| compound | symmetry | system | theory | result | experimental value |
|---|---|---|---|---|---|
| CuPt-ordered In0.5Ga0.5P | - | Si(P) (next to 3 Ga and 1 In), substitution level 1/14 | PBE | computed max. energy gap near E_F 0.678 eV; computed gap between the highest occupied and lowest unoccupied levels 0.000 eV | undoped In0.5Ga0.5P (CuPt-ordered, R3m): band gap = 1.85 eV (298 K, ordered alloy, smallest gap observed) |
| PbGa2GeTe2 | C2/m | sheet, 1 layer | r2SCAN+D3(BJ) | formation energy from the elements -0.12 eV/atom | - |